With r2SCAN+rVV10, we obtain for Pd4Pt4Sn [I4/mmm] an ωp,a of 5.24 eV, a plasma frequency ωp along b of 5.24 eV, a ħω_p,c of 5.99 eV and a largest plasma energy ħω_p along any direction of 5.99 eV.

Calculations on LiZr2S4 [Fd-3m] with r2SCAN+rVV10 yield an ωp,a of 2.61 eV, a plasma frequency ωp along b of 2.61 eV, a ħω_p,c of 2.61 eV and a largest plasma energy ħω_p along any direction of 2.61 eV.

Calculations on Nb4SiSb2 [I4/mcm] with r2SCAN+rVV10 yield an ωp,a of 2.69 eV, a plasma frequency ωp along b of 2.69 eV, a ħω_p,c of 3.83 eV and a largest plasma energy ħω_p along any direction of 3.83 eV.

Calculations on TiS [P-6m2] with r2SCAN+rVV10 yield an ωp,a of 1.27 eV, a plasma frequency ωp along b of 1.27 eV, a ħω_p,c of 1.41 eV and a largest plasma energy ħω_p along any direction of 1.41 eV.

Calculations on KIn4 [I4/mmm] with r2SCAN+rVV10 yield an ωp,a of 5.34 eV, a plasma frequency ωp along b of 5.34 eV, a ħω_p,c of 2.69 eV and a largest plasma energy ħω_p along any direction of 5.34 eV.

Calculations on Rb2Tl2Br5 [#46] with r2SCAN+rVV10 yield an ωp,a of 0.63 eV, a plasma frequency ωp along b of 2.22 eV, a ħω_p,c of 2.00 eV and a largest plasma energy ħω_p along any direction of 2.22 eV.

Calculations on Li4CdIn3 [#229] with r2SCAN+rVV10 yield an ωp,a of 7.39 eV, a plasma frequency ωp along b of 7.39 eV, a ħω_p,c of 7.39 eV and a largest plasma energy ħω_p along any direction of 7.39 eV.

Calculations on SrCo2Ge2 [I4/mmm] with r2SCAN+rVV10 yield an ωp,a of 2.99 eV, a plasma frequency ωp along b of 2.99 eV, a ħω_p,c of 4.02 eV and a largest plasma energy ħω_p along any direction of 4.02 eV.

With r2SCAN+rVV10, we obtain for Pd3Bi2Te2 [#12] an ωp,a of 3.50 eV, a plasma frequency ωp along b of 3.27 eV, a ħω_p,c of 3.35 eV and a largest plasma energy ħω_p along any direction of 3.54 eV.

Calculations on Ni3In2S2 [#166] with r2SCAN+rVV10 yield an ωp,a of 3.64 eV, a plasma frequency ωp along b of 3.64 eV, a ħω_p,c of 2.44 eV and a largest plasma energy ħω_p along any direction of 3.64 eV.

Calculations on Sb4As3 [#166] with r2SCAN+rVV10 yield an ωp,a of 2.01 eV, a plasma frequency ωp along b of 2.01 eV, a ħω_p,c of 2.18 eV and a largest plasma energy ħω_p along any direction of 2.18 eV.

With r2SCAN+rVV10, we obtain for NaPb4S5 [#71] an ωp,a of 2.05 eV, a plasma frequency ωp along b of 3.46 eV, a ħω_p,c of 1.54 eV and a largest plasma energy ħω_p along any direction of 3.46 eV.

Calculations on Li3InGe [R3m] with r2SCAN+rVV10 yield an ωp,a of 3.16 eV, a plasma frequency ωp along b of 3.16 eV, a ħω_p,c of 2.38 eV and a largest plasma energy ħω_p along any direction of 3.16 eV.

With r2SCAN+rVV10, we obtain for Ca3YTi4O12 [Im-3m] an ωp,a of 2.59 eV, a plasma frequency ωp along b of 2.59 eV, a ħω_p,c of 2.59 eV and a largest plasma energy ħω_p along any direction of 2.59 eV.

With r2SCAN+rVV10, we obtain for ZrAl2Ge [I4/mmm] an ωp,a of 4.17 eV, a plasma frequency ωp along b of 4.17 eV, a ħω_p,c of 5.18 eV and a largest plasma energy ħω_p along any direction of 5.18 eV.

With r2SCAN+rVV10, we obtain for Mg2ZrSn [P4/mmm] an ωp,a of 4.27 eV, a plasma frequency ωp along b of 4.27 eV, a ħω_p,c of 3.63 eV and a largest plasma energy ħω_p along any direction of 4.27 eV.

Calculations on Y5Bi4Te [#87] with r2SCAN+rVV10 yield an ωp,a of 3.08 eV, a plasma frequency ωp along b of 3.08 eV, a ħω_p,c of 3.16 eV and a largest plasma energy ħω_p along any direction of 3.16 eV.

Calculations on BiPtSe [#198] with r2SCAN+rVV10 yield an ωp,a of 3.46 eV, a plasma frequency ωp along b of 3.46 eV, a ħω_p,c of 3.46 eV and a largest plasma energy ħω_p along any direction of 3.46 eV.

Calculations on Co2AsTe2 [#194] with r2SCAN+rVV10 yield an ωp,a of 4.16 eV, a plasma frequency ωp along b of 4.16 eV, a ħω_p,c of 2.35 eV and a largest plasma energy ħω_p along any direction of 4.16 eV.

Calculations on Ba2Rh2Sn [Immm] with r2SCAN+rVV10 yield an ωp,a of 4.27 eV, a plasma frequency ωp along b of 3.63 eV, a ħω_p,c of 1.90 eV and a largest plasma energy ħω_p along any direction of 4.27 eV.

With r²SCAN, we obtain for Ba8Nb7O24 [#156] an ωp,a of 1.23 eV, a plasma frequency ωp along b of 1.23 eV and a ħω_p,c of 0.04 eV.

Calculations on CoAl6Ge2 [#189] with r2SCAN+rVV10 yield an ωp,a of 3.80 eV, a plasma frequency ωp along b of 3.80 eV, a ħω_p,c of 6.64 eV and a largest plasma energy ħω_p along any direction of 6.64 eV.

With r2SCAN+rVV10, we obtain for K2Sb3S6 [#12] an ωp,a of 2.14 eV, a plasma frequency ωp along b of 2.17 eV, a ħω_p,c of 0.76 eV and a largest plasma energy ħω_p along any direction of 2.17 eV.

Calculations on Zr5Ge2Bi2 [Cmce] with r2SCAN+rVV10 yield an ωp,a of 1.94 eV, a plasma frequency ωp along b of 2.02 eV, a ħω_p,c of 1.82 eV and a largest plasma energy ħω_p along any direction of 2.02 eV.

Calculations on BaGa [R-3m] with r2SCAN+rVV10 yield an ωp,a of 1.60 eV, a plasma frequency ωp along b of 1.60 eV, a ħω_p,c of 1.46 eV and a largest plasma energy ħω_p along any direction of 1.60 eV.

With r2SCAN+rVV10, we obtain for Li2HgBi [#139] an ωp,a of 7.20 eV, a plasma frequency ωp along b of 7.20 eV, a ħω_p,c of 2.12 eV and a largest plasma energy ħω_p along any direction of 7.20 eV.

Calculations on Cs2TlMgBr6 [#225] with r2SCAN+rVV10 yield an ωp,a of 1.61 eV, a plasma frequency ωp along b of 1.61 eV, a ħω_p,c of 1.61 eV and a largest plasma energy ħω_p along any direction of 1.61 eV.

Calculations on Sc5Ga2Bi2 [#64] with r2SCAN+rVV10 yield an ωp,a of 0.66 eV, a plasma frequency ωp along b of 1.14 eV, a ħω_p,c of 1.29 eV and a largest plasma energy ħω_p along any direction of 1.29 eV.

With r2SCAN+rVV10, we obtain for Sn4S5 [I4/m] an ωp,a of 3.16 eV, a plasma frequency ωp along b of 3.16 eV, a ħω_p,c of 3.97 eV and a largest plasma energy ħω_p along any direction of 3.97 eV.

With r2SCAN+rVV10, we obtain for BiIn2Te3 [#71] an ωp,a of 3.95 eV, a plasma frequency ωp along b of 4.78 eV, a ħω_p,c of 4.12 eV and a largest plasma energy ħω_p along any direction of 4.78 eV.

Calculations on BiSb4S8 [#216] with r2SCAN+rVV10 yield an ωp,a of 1.08 eV, a plasma frequency ωp along b of 1.08 eV, a ħω_p,c of 1.08 eV and a largest plasma energy ħω_p along any direction of 1.08 eV.

Calculations on Ca4S3 [#166] with r2SCAN+rVV10 yield an ωp,a of 1.44 eV, a plasma frequency ωp along b of 1.44 eV, a ħω_p,c of 0.59 eV and a largest plasma energy ħω_p along any direction of 1.44 eV.